Relaxed structures from a DFT study of interstitial O near the interface of SiO2 on the polar faces of 4H-SiC

They can include metastable forms and reference structures, such as a clean host or a free molecule. Learned potentials proposed many of the starting structures, and made any amorphous part.

A periodic cell (C91H8O64Si120, charge -1, net moment 1 μB), relaxed in r2SCAN:
283
Lattice="11.0972 0 0 -0.4268 11.089 0 -0.8096 0.6209 25.9901" pbc="T T T"
C 4.056 4.61 0.517
C 3.165 7.62 0.634
C 8.317 9.017 0.599
C 7.991 1.054 0.697
C 4.938 1.629 0.67
C 0.974 5.307 0.725
C 6.131 6.848 0.716
C 10.886 0.158 0.807
C 1.897 2.389 0.784
C 10.013 3.095 0.828
C 7.038 3.894 0.786
C 9.188 6.076 0.817
C 0.193 8.301 0.793
C 5.321 9.809 0.752
C 2.329 10.561 0.77
Si 2.755 5.847 1.167
Si 7.08 10.301 1.173
Si 6.615 2.171 1.334
Si 3.633 2.891 1.251
Si 5.734 5.125 1.297
Si 7.855 7.343 1.292
Si 4.879 8.082 1.32
Si 1.896 8.819 1.339
Si 9.983 9.514 1.33
Si 1.48 0.671 1.405
Si 0.613 3.593 1.395
Si 8.737 4.34 1.406
Si -0.224 6.601 1.423
Si 4.052 11.031 1.356
Si 9.647 1.387 1.497
C 2.756 5.841 3.129
C 7.05 10.311 3.146
C 6.607 2.151 3.23
C 3.629 2.896 3.179
C 5.731 5.108 3.203
C 7.88 7.326 3.207
C 4.88 8.076 3.213
C 1.91 8.806 3.234
C 10.006 9.527 3.239
C 4.047 11.031 3.241
C 1.486 0.672 3.282
C 9.607 1.398 3.336
C 0.628 3.615 3.276
C 8.736 4.367 3.278
C -0.214 6.577 3.285
Si 6.19 0.422 3.836
Si 5.32 3.384 3.841
Si 2.349 4.126 3.826
Si 7.44 5.608 3.844
Si 4.454 6.343 3.816
Si 1.501 7.074 3.846
Si 6.602 8.578 3.807
Si 3.2 1.176 3.862
Si 0.218 1.899 3.921
Si 8.304 2.639 3.889
Si 10.45 4.852 3.89
Si 9.582 7.812 3.865
Si 3.612 9.306 3.859
Si 0.62 10.026 3.871
Si 8.731 10.751 3.874
C 6.178 0.416 5.744
C 5.319 3.38 5.747
C 2.348 4.126 5.742
C 7.443 5.602 5.745
C 4.456 6.345 5.728
C 1.496 7.074 5.748
C 6.594 8.569 5.723
C 3.193 1.172 5.767
C 0.205 1.899 5.799
C 8.3 2.635 5.773
C 10.446 4.853 5.773
C 9.586 7.81 5.761
C 3.61 9.305 5.76
C 0.623 10.029 5.774
C 8.727 10.756 5.769
Si 1.485 0.668 6.399
Si 9.581 1.395 6.38
Si 6.59 2.136 6.372
Si 3.619 2.893 6.386
Si 0.642 3.631 6.38
Si 8.728 4.366 6.368
Si 5.733 5.113 6.356
Si 2.766 5.846 6.38
Si -0.216 6.583 6.365
Si 7.867 7.333 6.353
Si 4.89 8.069 6.362
Si 1.909 8.799 6.384
Si 10.011 9.533 6.388
Si 7.02 10.278 6.384
Si 4.045 11.025 6.384
C 5.727 5.113 8.246
C -0.214 6.585 8.248
C 7.862 7.336 8.237
C 1.48 0.672 8.294
C 9.576 1.393 8.258
C 6.581 2.127 8.262
C 3.614 2.887 8.29
C 0.643 3.631 8.263
C 8.73 4.36 8.251
C 2.759 5.844 8.283
C 4.888 8.066 8.265
C 1.907 8.799 8.281
C 10.01 9.537 8.28
C 7.015 10.281 8.284
C 4.037 11.022 8.288
Si 6.991 3.859 8.838
Si 9.161 6.117 8.827
Si 7.873 0.918 8.914
Si 4.883 1.653 8.94
Si 1.909 2.403 8.924
Si 10.037 3.108 8.851
Si 4.033 4.611 8.919
Si 1.051 5.35 8.91
Si 6.164 6.833 8.887
Si 3.189 7.568 8.915
Si 0.197 8.304 8.9
Si 8.296 9.048 8.901
Si 5.31 9.785 8.92
Si 2.333 10.524 8.914
Si -0.665 11.267 8.906
C 10.045 3.096 10.716
C 6.979 3.849 10.693
C 9.157 6.12 10.68
C 7.873 0.923 10.829
C 1.903 2.411 10.833
C 4.034 4.611 10.83
C 1.046 5.345 10.823
C 6.162 6.831 10.79
C 3.189 7.569 10.825
C 0.189 8.297 10.795
C 8.291 9.046 10.8
C 5.306 9.784 10.829
C 2.324 10.525 10.806
C -0.673 11.275 10.802
C 4.876 1.651 10.873
Si 8.727 4.355 11.109
Si 1.468 0.676 11.411
Si 5.766 5.094 11.396
Si -0.263 6.563 11.403
Si 7.877 7.3 11.394
Si 1.892 8.801 11.422
Si 10.008 9.543 11.401
Si 7.016 10.279 11.445
Si 9.581 1.425 11.457
Si 6.601 2.164 11.457
Si 3.596 2.902 11.505
Si 0.598 3.623 11.458
Si 2.759 5.845 11.46
Si 4.897 8.061 11.468
Si 4.017 10.998 11.483
C 8.73 4.338 12.835
C 1.468 0.677 13.268
C 5.807 5.081 13.28
C -0.294 6.534 13.307
C 7.892 7.271 13.293
C 1.87 8.797 13.299
C 10.007 9.557 13.273
C 7.013 10.277 13.335
C 9.575 1.45 13.439
C 6.611 2.175 13.394
C 0.555 3.626 13.411
C 2.773 5.858 13.368
C 4.909 8.054 13.414
C 4.011 10.979 13.408
C 3.573 2.921 13.471
Si 7.628 5.438 13.81
Si 8.347 2.878 13.893
Si 10.187 4.793 13.861
Si 4.543 6.298 13.934
Si 1.411 7.074 13.905
Si 9.587 7.815 13.861
Si 0.608 10.045 13.889
Si 8.72 10.774 13.945
Si 6.161 0.424 13.973
Si 3.154 1.146 13.968
Si 0.216 1.874 13.993
Si 5.338 3.412 13.973
Si 6.652 8.525 13.972
Si 3.546 9.214 14.044
Si 2.233 4.195 14.051
C 8.712 4.407 15.161
H 1.249 7.152 15.351
O 9.525 7.944 15.493
O 0.653 10.214 15.535
O 6.056 0.414 15.588
O 2.942 1.023 15.598
O 5.498 3.627 15.605
O 4.769 6.162 15.565
O 6.972 8.559 15.606
O 8.722 10.51 15.578
O 0.418 1.666 15.652
O 1.959 4.48 15.666
O 3.309 8.933 15.66
Si 1.512 0.547 16.224
H 8.692 4.447 16.248
Si 8.468 8.999 16.15
Si 5.156 4.91 16.534
H 10.366 1.776 17.067
Si 2.36 5.122 17.111
O 2.409 6.739 17.105
Si 3.042 8.239 17.123
Si 6.186 0.741 17.153
O 7.42 1.763 17.334
O 3.842 4.555 17.407
O 4.842 1.478 17.694
O 6.235 5.283 17.671
O 8.717 8.935 17.718
O 4.499 8.169 17.806
O 1.192 11.505 17.82
O 9.994 1.537 17.927
O 6.015 10.402 17.89
O 2.037 9.1 18.053
O 1.457 4.569 18.334
Si 8.586 2.139 18.394
O 8.676 3.764 18.512
O 8.898 6.457 18.719
Si 5.528 9.06 18.668
Si 1.413 10.317 18.931
Si 8.35 7.968 18.963
Si 4.498 2.206 19.107
O 6.737 8.065 19.065
O 2.931 2.573 19.241
Si 5.833 5.029 19.266
O 5.421 3.478 19.403
Si 8.653 5.049 19.503
O -0.016 10.021 19.605
Si 1.826 3.669 19.654
H 4.786 5.931 19.734
O 8.174 1.436 19.786
O 4.787 9.534 20.007
O 7.176 5.203 20.15
O 4.926 1.133 20.218
O 0.466 2.967 20.19
O 2.434 10.663 20.155
O 9.021 8.553 20.29
O 9.74 4.813 20.663
Si 3.984 10.766 20.664
Si 10.066 9.663 20.825
O 2.406 4.589 20.881
Si 8.626 1.12 21.308
Si -0.565 3.555 21.32
O 9.218 10.945 21.322
O 9.492 2.42 21.787
O 1.09 6.664 21.755
O -0.144 8.987 21.992
O 7.254 0.909 22.151
Si 1.632 5.197 22.185
O 4.38 10.731 22.218
O 0.382 4.179 22.492
Si 0.203 7.61 22.739
O 10.011 6.703 23.142
Si 5.596 11.424 23.074
O 2.499 5.41 23.53
O 8.828 8.941 23.851
O 5.278 1.437 23.986
O 8.784 4.516 24.104
O 1.114 7.88 24.055
O 6.142 10.361 24.109
O 4.14 3.636 24.222
O 5.032 5.93 24.336
O 3.879 8.114 24.263
O 6.636 8.069 24.331
O 2.343 10.084 24.338
O 2.641 1.552 24.376
O 8.445 11.011 24.375
O -0.022 11.261 24.363
O 10.012 2.296 24.453
Si 9.609 5.891 24.464
Si 3.661 5.102 24.62
Si 7.496 9.55 24.619
Si 4.097 2.152 24.784
Si 5.272 7.461 24.831
Si 2.41 8.531 24.77
Si 10.097 0.745 24.935
Si 1.485 11.305 24.914
Si 8.84 3.217 25.082
O 7.512 2.203 25.309
O -0.077 5.639 25.287
O 8.606 6.764 25.377
H 4.466 10.42 25.648
H 1.002 3.016 25.68
H 6.27 4.517 25.682
H -0.661 8.868 25.687

A periodic cell (C91H8O64Si120), relaxed in r2SCAN:
283
Lattice="11.0972 0 0 -0.4268 11.089 0 -0.8096 0.6209 25.9901" pbc="T T T"
C 4.057 4.617 0.51
C 6.198 6.876 0.599
C 3.181 7.614 0.621
C 8.323 9.057 0.63
C 8 1.048 0.713
C 4.95 1.636 0.659
C 0.972 5.313 0.718
C 10.897 0.159 0.785
C 1.908 2.393 0.769
C 10.022 3.089 0.806
C 7.058 3.893 0.758
C 9.192 6.076 0.825
C 0.204 8.304 0.786
C 5.327 9.825 0.767
C 2.346 10.559 0.771
Si 5.757 5.133 1.247
Si 2.757 5.846 1.167
Si 7.064 10.33 1.24
Si 6.624 2.179 1.329
Si 3.643 2.896 1.251
Si 7.88 7.347 1.299
Si 4.902 8.087 1.286
Si 1.917 8.818 1.342
Si 1.499 0.676 1.4
Si 0.621 3.594 1.386
Si 8.748 4.336 1.409
Si -0.213 6.599 1.426
Si 10.018 9.529 1.353
Si 4.06 11.043 1.368
Si 9.657 1.393 1.499
C 2.759 5.844 3.12
C 6.617 2.157 3.22
C 3.638 2.9 3.171
C 5.745 5.124 3.16
C 7.885 7.339 3.196
C 4.898 8.071 3.182
C 1.92 8.807 3.228
C 10.018 9.534 3.239
C 7.056 10.318 3.167
C 4.056 11.038 3.242
C 1.494 0.677 3.272
C 9.619 1.401 3.331
C 0.635 3.618 3.264
C 8.745 4.366 3.272
C -0.211 6.582 3.279
Si 6.193 0.434 3.849
Si 5.331 3.396 3.827
Si 2.356 4.129 3.824
Si 7.449 5.612 3.836
Si 4.462 6.346 3.803
Si 1.508 7.075 3.846
Si 6.605 8.58 3.815
Si 3.208 1.182 3.865
Si 0.228 1.904 3.923
Si 8.313 2.641 3.892
Si 10.458 4.853 3.89
Si 9.592 7.817 3.869
Si 3.626 9.306 3.852
Si 0.636 10.032 3.876
Si 8.743 10.76 3.886
C 6.185 0.423 5.744
C 5.328 3.388 5.732
C 2.355 4.129 5.734
C 7.451 5.607 5.732
C 4.465 6.348 5.713
C 1.503 7.077 5.742
C 6.6 8.572 5.72
C 3.621 9.305 5.749
C 3.2 1.176 5.763
C 0.213 1.903 5.795
C 8.308 2.637 5.77
C 10.454 4.856 5.767
C 9.592 7.814 5.756
C 0.633 10.033 5.77
C 8.736 10.76 5.769
Si 1.493 0.673 6.404
Si 9.589 1.4 6.385
Si 6.597 2.143 6.374
Si 3.627 2.898 6.384
Si 0.65 3.635 6.382
Si 8.736 4.369 6.368
Si 5.74 5.119 6.353
Si 2.774 5.849 6.377
Si -0.209 6.585 6.367
Si 7.873 7.336 6.355
Si 4.896 8.07 6.362
Si 1.919 8.801 6.385
Si 10.02 9.537 6.394
Si 7.027 10.282 6.388
Si 4.051 11.028 6.386
C 8.735 4.364 8.246
C 5.733 5.117 8.239
C -0.207 6.588 8.244
C 7.868 7.338 8.233
C 1.486 0.675 8.292
C 9.583 1.396 8.257
C 6.587 2.132 8.258
C 3.622 2.891 8.284
C 0.65 3.634 8.26
C 2.766 5.847 8.277
C 4.894 8.068 8.26
C 1.914 8.802 8.276
C 10.017 9.54 8.279
C 7.021 10.284 8.282
C 4.043 11.024 8.284
Si 6.997 3.863 8.839
Si 9.167 6.12 8.828
Si 7.879 0.922 8.916
Si 4.889 1.656 8.94
Si 1.916 2.406 8.926
Si 10.043 3.112 8.852
Si 4.04 4.614 8.918
Si 1.058 5.353 8.911
Si 6.17 6.836 8.888
Si 3.195 7.57 8.916
Si 0.203 8.306 8.902
Si 8.302 9.051 8.904
Si 5.315 9.787 8.922
Si 2.338 10.527 8.916
Si -0.659 11.271 8.91
C 10.05 3.099 10.714
C 6.984 3.851 10.691
C 9.162 6.123 10.678
C 7.878 0.925 10.828
C 1.909 2.413 10.832
C 4.039 4.613 10.827
C 1.052 5.347 10.822
C 6.167 6.832 10.787
C 3.194 7.571 10.824
C 0.194 8.299 10.794
C 8.296 9.048 10.8
C 5.311 9.786 10.828
C 2.328 10.527 10.805
C -0.667 11.277 10.802
C 4.881 1.653 10.871
Si 8.732 4.358 11.111
Si 1.472 0.678 11.415
Si 5.771 5.096 11.398
Si -0.258 6.565 11.404
Si 7.882 7.302 11.396
Si 1.897 8.802 11.425
Si 10.013 9.546 11.404
Si 7.02 10.282 11.448
Si 9.586 1.428 11.459
Si 6.605 2.166 11.459
Si 3.601 2.904 11.506
Si 0.603 3.625 11.46
Si 2.764 5.846 11.461
Si 4.901 8.062 11.47
Si 4.021 10.999 11.485
C 8.734 4.34 12.836
C 1.471 0.679 13.272
C 5.811 5.081 13.281
C -0.289 6.535 13.307
C 7.897 7.272 13.293
C 1.874 8.797 13.3
C 10.011 9.559 13.275
C 7.016 10.28 13.338
C 9.578 1.452 13.439
C 6.615 2.176 13.395
C 0.559 3.626 13.413
C 2.777 5.859 13.368
C 4.914 8.053 13.414
C 4.013 10.979 13.408
C 3.578 2.921 13.47
Si 7.632 5.439 13.812
Si 8.351 2.88 13.894
Si 10.191 4.794 13.863
Si 4.546 6.297 13.936
Si 1.416 7.074 13.906
Si 9.591 7.816 13.861
Si 0.613 10.046 13.893
Si 8.724 10.776 13.945
Si 6.161 0.426 13.976
Si 3.157 1.147 13.972
Si 0.218 1.875 14.001
Si 5.342 3.412 13.974
Si 6.656 8.526 13.973
Si 3.551 9.213 14.044
Si 2.237 4.195 14.051
C 8.716 4.407 15.162
H 1.255 7.15 15.353
O 9.529 7.947 15.493
O 0.662 10.212 15.539
O 6.033 0.422 15.592
O 2.944 1.028 15.604
O 5.499 3.621 15.608
O 4.768 6.157 15.568
O 6.975 8.561 15.607
O 8.725 10.515 15.579
O 0.413 1.66 15.663
O 1.964 4.477 15.666
O 3.319 8.925 15.661
Si 8.472 9.003 16.148
Si 1.515 0.547 16.229
H 8.697 4.447 16.248
Si 5.155 4.904 16.536
H 10.355 1.731 17.125
Si 2.364 5.115 17.112
O 2.414 6.732 17.113
Si 3.05 8.23 17.121
Si 6.176 0.734 17.157
O 7.404 1.765 17.33
O 3.844 4.545 17.414
O 4.836 1.447 17.747
O 6.232 5.277 17.675
O 8.724 8.937 17.717
O 4.501 8.165 17.818
O 1.19 11.502 17.83
O 6.029 10.393 17.882
O 9.965 1.504 17.981
O 2.048 9.097 18.053
O 1.458 4.559 18.335
Si 8.554 2.132 18.404
O 8.666 3.754 18.522
O 8.899 6.449 18.703
Si 5.539 9.056 18.664
Si 8.354 7.96 18.949
Si 1.433 10.311 18.932
Si 4.502 2.202 19.148
O 6.744 8.057 19.063
O 2.935 2.576 19.286
Si 5.826 5.03 19.268
O 5.427 3.475 19.421
Si 8.64 5.051 19.495
O 0.019 9.993 19.631
Si 1.82 3.674 19.663
H 4.773 5.926 19.736
O 8.098 1.442 19.799
O 4.82 9.547 20.013
O 0.459 2.969 20.2
O 7.17 5.215 20.151
O 2.456 10.652 20.162
O 4.923 1.149 20.291
O 9.031 8.538 20.281
O 9.726 4.822 20.662
Si 4 10.757 20.676
Si 10.057 9.662 20.808
O 2.37 4.615 20.893
Si 8.612 1.116 21.291
Si -0.587 3.558 21.308
O 9.207 10.95 21.284
O 9.467 2.419 21.77
O 1.019 6.679 21.761
O -0.246 9.022 22.068
O 7.297 0.839 22.221
Si 1.579 5.212 22.184
O 4.405 10.682 22.243
O 0.337 4.189 22.499
Si 0.156 7.627 22.751
Si 5.575 11.434 23.084
O 9.932 6.787 23.189
O 2.425 5.446 23.544
O 6.427 7.8 23.621
O 7.666 8.509 23.802
O 5.295 1.503 23.942
O 8.783 4.492 24.085
O 1.076 7.907 24.061
O 4.038 3.628 24.185
O 3.846 8.06 24.212
O 4.986 5.859 24.313
O 2.391 10.068 24.344
O 6.069 10.429 24.26
O 8.689 10.782 24.285
O 2.67 1.524 24.363
O 9.983 2.246 24.399
O 0.04 11.263 24.35
Si 9.546 5.898 24.466
Si 3.588 5.088 24.611
Si 5.249 7.399 24.707
Si 4.098 2.162 24.773
Si 2.4 8.511 24.759
Si 7.481 9.843 24.757
Si 10.17 0.731 24.924
Si 1.536 11.287 24.921
Si 8.844 3.192 25.064
O 7.556 2.116 25.305
O -0.135 5.686 25.285
O 8.47 6.714 25.369
H 1.021 3.018 25.663
H 6.301 4.505 25.653
H -0.616 8.876 25.68
H 4.476 10.461 25.666

A periodic cell (C91H8O64Si120), relaxed in r2SCAN:
283
Lattice="11.0972 0 0 -0.4268 11.089 0 -0.8096 0.6209 25.9901" pbc="T T T"
C 4.048 4.648 0.502
C 4.919 1.636 0.649
C 3.149 7.64 0.614
C 7.945 1.071 0.727
C 0.957 5.308 0.671
C 6.138 6.883 0.725
C 8.255 9.046 0.718
C 10.836 0.128 0.767
C 1.868 2.395 0.754
C 9.988 3.08 0.785
C 7.006 3.897 0.816
C 0.155 8.304 0.78
C 5.285 9.829 0.784
C 2.299 10.573 0.753
C 9.049 6.058 0.918
Si 3.612 2.907 1.227
Si 2.736 5.866 1.155
Si 5.719 5.145 1.31
Si -0.28 6.58 1.344
Si 4.852 8.101 1.337
Si 1.87 8.829 1.33
Si 7.013 10.345 1.268
Si 1.444 0.675 1.379
Si 6.572 2.183 1.361
Si 0.586 3.597 1.367
Si 7.8 7.367 1.422
Si 9.964 9.515 1.379
Si 4.013 11.051 1.364
Si 9.616 1.383 1.488
Si 8.701 4.298 1.464
C 2.727 5.853 3.113
C 6.571 2.155 3.248
C 3.602 2.907 3.159
C 0.598 3.623 3.249
C 5.704 5.124 3.208
C -0.265 6.572 3.23
C 4.851 8.086 3.222
C 1.878 8.813 3.22
C 7.011 10.326 3.194
C 4.011 11.043 3.243
C 1.45 0.679 3.258
C 9.58 1.397 3.327
C 8.704 4.345 3.314
C 7.835 7.346 3.283
C 9.98 9.531 3.259
Si 5.288 3.395 3.848
Si 2.321 4.135 3.812
Si 4.422 6.354 3.826
Si 1.459 7.077 3.823
Si 6.146 0.436 3.868
Si 3.165 1.188 3.856
Si 0.19 1.907 3.914
Si 8.273 2.627 3.914
Si 10.422 4.852 3.888
Si 7.41 5.604 3.877
Si 9.56 7.813 3.884
Si 6.558 8.593 3.859
Si 3.578 9.314 3.865
Si 0.598 10.036 3.876
Si 8.706 10.76 3.898
C 5.296 3.388 5.749
C 2.326 4.132 5.728
C 4.433 6.352 5.731
C 1.468 7.078 5.729
C 6.15 0.423 5.76
C 3.167 1.181 5.76
C 0.183 1.906 5.791
C 8.278 2.63 5.788
C 10.428 4.859 5.768
C 7.422 5.603 5.761
C 9.57 7.812 5.769
C 6.566 8.579 5.753
C 3.585 9.31 5.76
C 0.604 10.038 5.771
C 8.707 10.761 5.78
Si 1.465 0.676 6.402
Si 9.564 1.399 6.394
Si 6.566 2.142 6.388
Si 3.595 2.9 6.388
Si 0.624 3.637 6.38
Si 8.712 4.366 6.378
Si 5.709 5.118 6.368
Si 2.741 5.852 6.376
Si -0.233 6.585 6.373
Si 7.847 7.337 6.368
Si 4.862 8.075 6.378
Si 1.886 8.802 6.384
Si 9.995 9.538 6.399
Si 6.998 10.288 6.405
Si 4.018 11.032 6.393
C -0.224 6.588 8.25
C 7.851 7.34 8.244
C 1.467 0.676 8.293
C 9.567 1.396 8.265
C 6.568 2.133 8.269
C 3.601 2.893 8.287
C 0.633 3.635 8.26
C 8.721 4.363 8.255
C 5.713 5.118 8.25
C 2.745 5.849 8.278
C 4.872 8.071 8.272
C 1.893 8.801 8.278
C 10 9.541 8.284
C 7.004 10.288 8.294
C 4.022 11.027 8.29
Si 6.981 3.865 8.845
Si 9.152 6.12 8.834
Si 7.864 0.925 8.924
Si 4.87 1.658 8.944
Si 1.898 2.407 8.928
Si 10.03 3.112 8.858
Si 4.021 4.616 8.921
Si 1.042 5.352 8.915
Si 6.153 6.838 8.895
Si 3.176 7.572 8.92
Si 0.187 8.307 8.906
Si 8.287 9.053 8.91
Si 5.298 9.791 8.927
Si 2.319 10.527 8.918
Si -0.674 11.271 8.915
C 10.046 3.099 10.719
C 6.979 3.853 10.696
C 9.156 6.123 10.683
C 7.873 0.927 10.834
C 1.901 2.414 10.835
C 4.031 4.615 10.828
C 1.046 5.347 10.826
C 6.16 6.835 10.791
C 3.186 7.572 10.827
C 0.188 8.3 10.798
C 8.292 9.049 10.804
C 5.305 9.788 10.83
C 2.321 10.528 10.807
C -0.673 11.278 10.807
C 4.874 1.655 10.872
Si 8.727 4.359 11.113
Si 1.467 0.679 11.417
Si 5.766 5.097 11.398
Si -0.262 6.565 11.407
Si 7.877 7.303 11.398
Si 1.891 8.803 11.428
Si 10.01 9.547 11.408
Si 7.018 10.282 11.447
Si 9.583 1.43 11.464
Si 6.601 2.168 11.459
Si 3.596 2.906 11.505
Si 0.599 3.626 11.466
Si 2.759 5.849 11.463
Si 4.896 8.065 11.47
Si 4.017 11.002 11.484
C 8.738 4.34 12.838
C 1.478 0.68 13.274
C 5.814 5.082 13.278
C -0.286 6.536 13.309
C 7.9 7.272 13.294
C 1.879 8.799 13.305
C 10.018 9.561 13.278
C 7.024 10.278 13.332
C 9.585 1.455 13.446
C 6.619 2.176 13.393
C 0.565 3.629 13.422
C 2.783 5.862 13.37
C 4.92 8.057 13.412
C 4.021 10.982 13.405
C 3.584 2.924 13.465
Si 7.635 5.441 13.81
Si 8.355 2.881 13.897
Si 10.194 4.796 13.866
Si 4.556 6.301 13.933
Si 1.42 7.075 13.91
Si 9.596 7.817 13.859
Si 0.62 10.048 13.898
Si 8.73 10.778 13.944
Si 6.174 0.423 13.965
Si 3.168 1.151 13.964
Si 0.229 1.877 14.006
Si 5.348 3.413 13.971
Si 6.663 8.527 13.973
Si 3.559 9.217 14.041
Si 2.251 4.196 14.051
C 8.716 4.411 15.162
H 1.259 7.147 15.357
O 9.541 7.946 15.491
O 0.684 10.217 15.546
O 6.088 0.394 15.581
O 2.977 1.035 15.596
O 5.516 3.623 15.604
O 4.804 6.167 15.563
O 6.991 8.561 15.607
O 8.735 10.518 15.577
O 0.446 1.663 15.667
O 2.015 4.474 15.671
O 3.343 8.938 15.66
Si 8.489 9.006 16.144
Si 1.555 0.55 16.228
H 8.695 4.451 16.248
Si 5.207 4.918 16.529
Si 6.274 0.693 17.14
H 10.443 1.723 17.103
Si 2.421 5.128 17.105
O 2.449 6.745 17.104
Si 3.107 8.233 17.118
O 7.499 1.729 17.309
O 3.906 4.581 17.426
O 4.938 1.395 17.736
O 6.309 5.277 17.651
O 8.764 8.946 17.71
O 4.575 8.143 17.781
O 1.273 11.511 17.824
O 6.134 10.354 17.863
O 10.062 1.493 17.963
O 2.136 9.106 18.075
O 1.532 4.553 18.329
Si 8.649 2.12 18.378
O 8.755 3.746 18.466
Si 5.611 9.025 18.638
O 8.987 6.457 18.68
Si 8.423 7.959 18.939
Si 1.519 10.332 18.935
Si 4.615 2.171 19.121
O 6.81 8.027 19.066
O 3.047 2.536 19.202
Si 5.933 5.007 19.247
O 5.539 3.448 19.377
Si 8.753 5.039 19.445
Si 1.958 3.638 19.613
O 0.081 10.04 19.598
H 4.89 5.895 19.748
O 8.208 1.448 19.786
O 4.87 9.525 19.969
O 7.287 5.182 20.121
O 0.609 2.93 20.166
O 2.535 10.661 20.18
O 5.016 1.137 20.29
O 9.103 8.557 20.265
O 9.875 4.809 20.576
Si 4.096 10.742 20.672
O 2.578 4.544 20.835
Si -0.954 9.678 20.782
Si -0.429 3.566 21.247
Si 8.725 1.15 21.285
O 9.286 10.946 21.316
O 1.392 6.73 21.596
O 9.621 2.441 21.722
O -0.089 8.999 21.978
Si 1.803 5.224 22.089
O 7.399 0.941 22.219
O 4.583 10.642 22.216
O 0.52 4.235 22.406
Si 0.445 7.612 22.577
O -0.769 6.581 22.875
Si 5.653 11.538 23.063
O 2.594 5.47 23.477
O 5.199 1.574 23.786
O 8.938 4.463 24.031
O 1.244 7.894 23.959
Si 9.823 5.831 24.194
O 9.752 2.051 24.335
O 4.184 3.714 24.264
O 5.097 6.018 24.333
O 3.967 8.223 24.288
O 6.649 8.315 24.272
O 2.378 10.141 24.331
O 8.711 10.393 24.348
O 6.18 10.726 24.345
O -0.006 11.27 24.328
O 2.62 1.613 24.368
Si 3.71 5.184 24.616
Si 4.088 2.209 24.749
O 8.86 7.084 24.677
Si 5.34 7.537 24.846
Si 2.467 8.585 24.756
Si 7.312 9.704 24.851
Si 1.493 11.347 24.901
Si 9.628 11.646 24.896
Si 8.795 3.165 25.038
O -0.017 5.641 25.225
O 7.419 2.203 25.316
O 7.897 6.423 25.537
H 0.983 3.021 25.649
H 6.255 4.507 25.714
H -0.677 8.914 25.674
H 4.444 10.46 25.681
